Calculated properties

Q: What does DFT-HSE06 give for AgLiF$_{2}$ (R$\bar{3}$m)?
A: The calculated smallest direct gap is 5.067 eV.